Formula	Symmetry	System	Theory	Result
β-Ni2As2O7	C2/m	-	r2SCAN	calculated density 4.97 g/cc; energy relative to competing phases 38 meV atom⁻¹; E_coh 4.45 eV per atom
C₂N₄Si	Pn3̄m, no. 224	Na interstitial defect	r2SCAN, against HSE06's band edges	donor ionisation energy (EC − ED) 1.75 eV; acceptor level above the VBM 4.77 eV; depth of the deepest CTL from the closest band edge 1.75 eV
Hg4CdTeS4	I-4m2	-	r2SCAN+rVV10	calculated density 7.16 g/cc; energy relative to competing phases 45 meV atom⁻¹; E_coh 2.20 eV per atom; density of states at the Fermi level 0.01 per eV per atom
Na2NiSiO4	Pc	-	r2SCAN+U	mean atomic volume 12.6 Å^3/atom